Simulation summary

La2IrGa3 (Fmmm) by r²SCAN -> shortest Ir–Ga bond length 2.51 Å, shortest La–Ir bond length 3.13 Å, shortest La–Ga bond length 3.21 Å
AgSc₂Se (Cmcm) by r²SCAN -> shortest Sc–Se bond length 2.69 Å, Ag–Ag nearest-neighbor distance 2.79 Å
Sn₃NiBa (Pmn2₁) by r²SCAN -> shortest Ni–Sn bond length 2.45 Å, shortest Ba–Sn bond length 3.35 Å
AlCo₆La₁₂ (Im3̄) by r²SCAN -> Co–Co nearest-neighbor distance 2.26 Å, shortest La–Co bond length 2.80 Å, shortest La–Al bond length 3.68 Å
Bi₂FeCe₄ (I4/mmm) by r²SCAN+rVV10 -> shortest Ce–Fe bond length 2.39 Å, shortest Ce–Bi bond length 3.36 Å
AuCuCsS₂ (Cmme) by r²SCAN+rVV10 -> shortest Cu–S bond length 2.29 Å, shortest Au–S bond length 2.32 Å, shortest Cs–S bond length 3.55 Å
Ir₄FeMn₃ (Pmmm) by r²SCAN -> shortest Fe–Ir bond length 2.63 Å, shortest Mn–Ir bond length 2.64 Å
MoTiLi₄O₆ (C2) by r²SCAN+U -> shortest Ti–O bond length 1.92 Å, shortest Mo–O bond length 1.99 Å, shortest Li–O bond length 2.09 Å
Pd₂IrNb₂ (Immm) by r²SCAN -> shortest Nb–Pd bond length 2.77 Å, shortest Nb–Ir bond length 2.82 Å
ZnN2H4Te (P21) by r²SCAN+rVV10 -> shortest N–H bond length 1.02 Å, shortest Zn–N bond length 2.08 Å, shortest Zn–Te bond length 2.60 Å
sodium orthostannate (Cmcm) by r²SCAN -> shortest Sn–O bond length 1.96 Å, shortest Na–O bond length 2.24 Å
Nb₂YbLi₂O₇ (Imm2) by r²SCAN -> shortest Nb–O bond length 1.87 Å, shortest Li–O bond length 2.03 Å, shortest Yb–O bond length 2.44 Å
LaYIn3 (Cmcm) by r²SCAN -> In–In nearest-neighbor distance 2.83 Å, shortest Y–In bond length 3.19 Å, shortest La–In bond length 3.43 Å
Al₄GaSb₅ (Imm2) by r²SCAN+rVV10 -> shortest Ga–Sb bond length 2.65 Å, shortest Al–Sb bond length 2.66 Å
Cs3Au2Br (P4/mmm) by r²SCAN -> shortest Cs–Au bond length 3.70 Å, shortest Cs–Br bond length 3.72 Å
Nb5W4Al (P4/mmm) by r²SCAN -> shortest Nb–W bond length 2.75 Å, shortest Nb–Al bond length 2.79 Å
FeSrF₅ (Immm) by r²SCAN+U -> shortest Fe–F bond length 1.89 Å, shortest Sr–F bond length 2.37 Å
ZrRhAu2 (I-4m2) by r²SCAN -> shortest Rh–Au bond length 2.88 Å, shortest Zr–Au bond length 2.88 Å
ZnCa₂Si₃ (Fmmm) by r²SCAN -> Si–Si nearest-neighbor distance 2.33 Å, shortest Zn–Si bond length 2.33 Å, shortest Ca–Si bond length 3.16 Å, shortest Ca–Zn bond length 3.20 Å
InNbCo₂ (P4/mmm) by r²SCAN -> shortest Co–Nb bond length 2.61 Å, shortest Co–In bond length 2.78 Å
Mn6CoIr (Amm2) by r²SCAN -> Mn–Mn nearest-neighbor distance 2.53 Å, shortest Mn–Co bond length 2.57 Å, shortest Mn–Ir bond length 2.59 Å
WMgBa₂N₄ (Pmmn) by r²SCAN -> shortest W–N bond length 1.86 Å, shortest Mg–N bond length 2.07 Å, shortest Ba–N bond length 2.69 Å
C₁₂H₁₆O₆ (P1̄) by r²SCAN+rVV10 -> shortest C–H bond length 1.09 Å, shortest C–O bond length 1.20 Å, C–C nearest-neighbor distance 1.49 Å
SnMgGeCl₆ (P4₂nm) by r²SCAN+rVV10 -> shortest Mg–Cl bond length 2.49 Å, shortest Ge–Cl bond length 2.58 Å, shortest Sn–Cl bond length 2.79 Å
Zr2ON2 (P1) by r²SCAN -> shortest Zr–N bond length 2.07 Å, shortest Zr–O bond length 2.12 Å
Pd₆MgSb₂ (P6̄2m) by r²SCAN -> shortest Pd–Sb bond length 2.63 Å, shortest Mg–Pd bond length 2.65 Å
AuY₄TeSe₂ (P2/m) by r²SCAN+rVV10 -> shortest Y–Se bond length 2.86 Å, shortest Y–Au bond length 2.90 Å, shortest Y–Te bond length 3.03 Å
Ga₂Rh₄Y₃ (C2/m) by r²SCAN -> shortest Rh–Ga bond length 2.50 Å, shortest Y–Rh bond length 2.78 Å
Sc2Ru (I4/mmm) by r²SCAN -> shortest Sc–Ru bond length 2.74 Å
La₆Ge₃N₂ (I4/mmm) by r²SCAN -> shortest La–N bond length 2.33 Å, shortest La–Ge bond length 3.19 Å
Rh₃Tl₂RbF₁₂ (R3̄m) by r²SCAN -> shortest Rh–F bond length 1.97 Å, shortest Tl–F bond length 2.52 Å, shortest Rb–F bond length 2.79 Å
VMn₃Tl₃S₈ (R3̄m) by r²SCAN -> shortest Mn–S bond length 2.43 Å, shortest V–S bond length 2.43 Å, shortest Tl–S bond length 3.12 Å